Calculated properties

When chromium oxide (Cr<sub>5</sub>O<sub>8</sub>) (C2/m) is calculated with DFT (r2SCAN), the site magnetic moment (max.) is 2.21 Bohr magnetons, the saturation magnetisation μ_0M_s is 0.74 T, the Fermi-level spin polarization magnitude is 100 % and the ferromagnetic stabilization energy relative to the lowest competing magnetic order is -86 meV per magnetic atom. We ran DFT (r2SCAN) on ScFeCo intermetallic (Imma) and found that its site magnetic moment (max.) is 2.65 Bohr magnetons and its Fermi-level spin polarization magnitude is 32 %. When LiMg2MnO4 (Cmce) is calculated with DFT-PBE, the site magnetic moment (max.) is 3.21 Bohr magnetons, the saturation magnetisation μ_0M_s is 0.00 T and the ferromagnetic stabilization energy relative to the lowest competing magnetic order is 0.0 meV per magnetic atom. When CaCu3Pt4O12 (Im-3) is calculated with DFT (r2SCAN), the site magnetic moment (max.) is 0.61 Bohr magnetons. When CaDyV2O6 (P21) is calculated with r2SCAN+U (remark: 4f moments left out; the magnetic order is undecided), the site magnetic moment (max.) is 1.39 Bohr magnetons, the saturation magnetisation μ_0M_s is 0.32 T and the ferromagnetic stabilization energy relative to the lowest competing magnetic order is 0.0 meV per magnetic atom. We ran r2SCAN+rVV10 on RbNiBr3 (P63/mmc) and found that its site magnetic moment (max.) is 1.53 Bohr magnetons, its saturation magnetisation μ_0M_s is 0.00 T and its ferromagnetic stabilization energy relative to the lowest competing magnetic order is -14 meV per magnetic atom. We ran DFT (r2SCAN) on EuSnP (P4/nmm) and found that its site magnetic moment (max.) is 6.68 Bohr magnetons, its saturation magnetisation μ_0M_s is 0.98 T, its Fermi-level spin polarization magnitude is 71 % and its ferromagnetic stabilization energy relative to the lowest competing magnetic order is 5 meV per magnetic atom. When thallium chromium oxide (Tl<sub>3</sub>CrO<sub>3</sub>) (P6<sub>3</sub>/m) is calculated with DFT (r2SCAN), the site magnetic moment (max.) is 2.30 Bohr magnetons, the saturation magnetisation μ_0M_s is 0.00 T and the ferromagnetic stabilization energy relative to the lowest competing magnetic order is -178 meV per magnetic atom. When Fe<sub>6</sub>PtGa intermetallic (P4/mmm) is calculated with DFT (r2SCAN), the site magnetic moment (max.) is 3.14 Bohr magnetons, the saturation magnetisation μ_0M_s is 1.95 T, the Fermi-level spin polarization magnitude is 50 % and the ferromagnetic stabilization energy relative to the lowest competing magnetic order is 71 meV per magnetic atom. We ran r2SCAN+U on barium silver molybdenum oxide (Ba<sub>2</sub>AgMoO<sub>6</sub>) (P4/mnc) (remark: the magnetic order is undecided) and found that its site magnetic moment (max.) is 0.30 Bohr magnetons, its saturation magnetisation μ_0M_s is 0.00 T, its Fermi-level spin polarization magnitude is 0.0 % and its ferromagnetic stabilization energy relative to the lowest competing magnetic order is -3 meV per magnetic atom. We ran DFT (r2SCAN) on SrMnN2 (I-42d) and found that its site magnetic moment (max.) is 2.50 Bohr magnetons, its saturation magnetisation μ_0M_s is 0.62 T, its Fermi-level spin polarization magnitude is 100 % and its ferromagnetic stabilization energy relative to the lowest competing magnetic order is 9.8 meV per magnetic atom. When potassium copper cobalt sulfide (KCuCoS<sub>2</sub>) (I-4m2) is calculated with DFT (r2SCAN), the site magnetic moment (max.) is 2.16 Bohr magnetons, the saturation magnetisation μ_0M_s is 0.00 T and the ferromagnetic stabilization energy relative to the lowest competing magnetic order is -197 meV per magnetic atom. When SrRh intermetallic (Pnma) is calculated with DFT (r2SCAN), the site magnetic moment (max.) is 0.26 Bohr magnetons and the Fermi-level spin polarization magnitude is 20 %. We ran r2SCAN+U on Mn<sub>2</sub>GeO<sub>6</sub> (P4<sub>2</sub>/mnm) and found that its site magnetic moment (max.) is 2.54 Bohr magnetons, its saturation magnetisation μ_0M_s is 0.00 T and its ferromagnetic stabilization energy relative to the lowest competing magnetic order is -18.3 meV per magnetic atom. We ran DFT (r2SCAN) on potassium iridium tantalum oxide (K<sub>2</sub>IrTa<sub>2</sub>O<sub>9</sub>) (P-3m1) and found that its site magnetic moment (max.) is 0.95 Bohr magnetons, its saturation magnetisation μ_0M_s is 0.00 T, its Fermi-level spin polarization magnitude is 0.0 % and its ferromagnetic stabilization energy relative to the lowest competing magnetic order is -140.8 meV per magnetic atom. When TiPt2 (I4/mmm) is calculated with r2SCAN+D4 (remark: the magnetic order is undecided), the site magnetic moment (max.) is 0.52 Bohr magnetons, the saturation magnetisation μ_0M_s is 0.16 T, the Fermi-level spin polarization magnitude is 25 % and the ferromagnetic stabilization energy relative to the lowest competing magnetic order is 0.0 meV per magnetic atom. When barium iron oxide (Ba<sub>4</sub>Fe<sub>3</sub>O<sub>9</sub>) (Cm) is calculated with DFT (r2SCAN), the site magnetic moment (max.) is 3.72 Bohr magnetons, the saturation magnetisation μ_0M_s is 0.19 T and the ferromagnetic stabilization energy relative to the lowest competing magnetic order is -49 meV per magnetic atom. We ran r2SCAN+rVV10 on TcOCl<sub>2</sub>·2H<sub>2</sub>O (I222) (remark: the magnetic order is undecided) and found that its site magnetic moment (max.) is 0.08 Bohr magnetons, its saturation magnetisation μ_0M_s is 0.02 T, its Fermi-level spin polarization magnitude is 41 % and its ferromagnetic stabilization energy relative to the lowest competing magnetic order is -13 meV per magnetic atom. When GdSiTe3 (R-3) is calculated with r2SCAN+rVV10, the site magnetic moment (max.) is 7.05 Bohr magnetons, the saturation magnetisation μ_0M_s is 0.00 T and the ferromagnetic stabilization energy relative to the lowest competing magnetic order is -0.6 meV per magnetic atom. We ran r2SCAN+U on Li<sub>15</sub>Mn<sub>7</sub>SbO<sub>24</sub> (C2) (remark: the magnetic order is undecided) and found that its site magnetic moment (max.) is 2.63 Bohr magnetons and its saturation magnetisation μ_0M_s is 0.61 T. We ran r2SCAN+U on rubidium sodium iron fluoride (RbNa<sub>2</sub>FeF<sub>6</sub>) (Fm-3m) and found that its site magnetic moment (max.) is 4.08 Bohr magnetons, its saturation magnetisation μ_0M_s is 0.00 T and its ferromagnetic stabilization energy relative to the lowest competing magnetic order is -1 meV per magnetic atom. We ran r2SCAN+rVV10 on manganese tin iodide (MnSnI<sub>4</sub>) (C2/m) and found that its site magnetic moment (max.) is 4.55 Bohr magnetons, its saturation magnetisation μ_0M_s is 0.00 T and its ferromagnetic stabilization energy relative to the lowest competing magnetic order is -3 meV per magnetic atom. We ran r2SCAN+U on magnesium cobalt oxide (Mg<sub>3</sub>CoO<sub>4</sub>) (Pm-3m) and found that its site magnetic moment (max.) is 2.56 Bohr magnetons, its saturation magnetisation μ_0M_s is 0.00 T and its ferromagnetic stabilization energy relative to the lowest competing magnetic order is -100 meV per magnetic atom. We ran DFT-PBEsol on NaLiMnO2 (I212121) and found that its site magnetic moment (max.) is 3.56 Bohr magnetons, its saturation magnetisation μ_0M_s is 0.00 T and its ferromagnetic stabilization energy relative to the lowest competing magnetic order is -234 meV per magnetic atom.